Simulation summary

DFT-r2SCAN predicts that Bi2ZnK in No. 139 has a ΔHf of -0.23 eV per atom. r2SCAN+U predicts that CrK2F4 in No. 139 has a ΔHf of -2.87 eV per atom. DFT-r2SCAN gives TiLi2TeO6 in No. 146 a ΔHf of -2.18 eV per atom. DFT-r2SCAN predicts that FeZrO3F2 in C2/c has a ΔHf of -2.83 eV per atom. r2SCAN+U gives V2O3 in No. 11 a ΔHf of -2.34 eV per atom. Measurements on V2O3 (R-3c) find a formation enthalpy of -1238 kJ/mol (298 K). r2SCAN+U gives NiRhO(AsO4) in C2/c a ΔHf of -1.23 eV per atom. DFT-r2SCAN predicts that U2Si in No. 63 (spin-paired calculation) has a ΔHf of -0.22 eV per atom. DFT-r2SCAN gives NiFe3As4 in No. 11 a ΔHf of -0.13 eV per atom. r2SCAN+rVV10 predicts that Co2BiRbO6 in No. 12 has a ΔHf of -1.34 eV per atom. r2SCAN+U predicts that CoNi2Li3O6 in No. 12 has a ΔHf of -1.53 eV per atom. r2SCAN+U predicts that WAlF6 in No. 12 has a ΔHf of -3.04 eV per atom. DFT-PBEsol predicts that CuN2O6 in No. 15 has a ΔHf of -0.43 eV per atom. As measured, CuN2O6 (phase not stated) has a formation enthalpy of -302.9 kJ/mol (298 K). DFT-PBEsol predicts that SrLaCu4 in F-43m has a ΔHf of 0.04 eV per atom. DFT-r2SCAN predicts that NiPrSrO4 in No. 65 has a ΔHf of -2.62 eV per atom. DFT-r2SCAN gives RuFeMn2Ge2 in No. 115 a ΔHf of -0.18 eV per atom. r2SCAN+rVV10 gives InBa4SbTe4 in No. 156 a ΔHf of -1.63 eV per atom. r2SCAN+D4 gives Bi2O3 in No. 62 a ΔHf of -1.29 eV per atom. Experiment gives Bi2O3 (P21/c) a formation enthalpy of -138 kcal/mol, or -1.2 eV/atom (298 K). DFT-r2SCAN predicts that Pb4Pd3Na2 in No. 191 has a ΔHf of -0.25 eV per atom. DFT-r2SCAN gives RbK4IO6 in Cm a ΔHf of -1.35 eV per atom. DFT-r2SCAN gives CuTcKH9 in No. 38 a ΔHf of -0.11 eV per atom. DFT-r2SCAN predicts that Ba2PmBiO6 in C2/m has a ΔHf of -2.62 eV per atom. DFT-PBE predicts that Rh2Os5Ta9 in No. 139 has a ΔHf of -0.28 eV per atom. r2SCAN+U predicts that CoLiSO3F3 in No. 2 has a ΔHf of -2.06 eV per atom. r2SCAN+rVV10 predicts that RaCa2Bi2 in P-3m1 has a ΔHf of -1.09 eV per atom. DFT-r2SCAN gives GaO in C2/m a ΔHf of -1.62 eV per atom. DFT-r2SCAN predicts that NbRbO3 in No. 194 has a ΔHf of -2.64 eV per atom. r2SCAN+rVV10 gives FeCsSe2 in No. 122 a ΔHf of -0.88 eV per atom. DFT-r2SCAN gives TbNaO2 in No. 166 a ΔHf of -3.05 eV per atom. DFT-r2SCAN predicts that BeNaAsO4 in No. 82 has a ΔHf of -2.08 eV per atom. rev-vdW-DF2 gives MoKCl4 in No. 5 a ΔHf of -1.42 eV per atom. DFT-r2SCAN gives FeCrAs in No. 189 a ΔHf of -0.14 eV per atom. DFT-PBE gives TiMnNaCl7 in No. 146 a ΔHf of -1.46 eV per atom.